Formula  Space group  Functional  Remark  Gibbs energy of formation, harmonic approximation, 200 °C, O₂ pressure 1 bar, from solid Ti [eV/atom]  Gibbs energy of formation, harmonic approximation, 300 °C, O₂ pressure 1 bar, from solid Ti [eV/atom]  Gibbs energy of formation, harmonic approximation, 400 °C, O₂ pressure 1 bar, from solid Ti [eV/atom]
Ti₆O  P3̄1c, #163  optB88-vdW//rev-vdW-DF2  not checked against measurements  -0.803  -0.786  -0.770